DFT results

r2SCAN+rVV10 gives tetragonal Cu2SrSiTe4 (space group I-42m) (element: Cu) a lowest phonon frequency among zone-center optical and cell-doubling modes (dispersion-corrected r2SCAN) of 21 cm-1. r2SCAN+rVV10 gives tetragonal BaCsP (space group P4/nmm) (element: Ba) a lowest phonon frequency among zone-center optical and cell-doubling modes (dispersion-corrected r2SCAN) of -5 cm-1. r2SCAN+rVV10 predicts that cubic AuAgCs2 (space group Fm-3m) (element: Ag) has a lowest phonon frequency among zone-center optical and cell-doubling modes (dispersion-corrected r2SCAN) of 10 cm-1. r2SCAN+rVV10 predicts that tetragonal ScMg2CuTe4 (space group I-42m) (element: Cu) has a lowest phonon frequency among zone-center optical and cell-doubling modes (dispersion-corrected r2SCAN) of 31 cm-1. r2SCAN+rVV10 predicts that tetragonal AgNaI2 (space group P4/mmm) (element: Ag) has a lowest phonon frequency among zone-center optical and cell-doubling modes (dispersion-corrected r2SCAN) of -22 cm-1.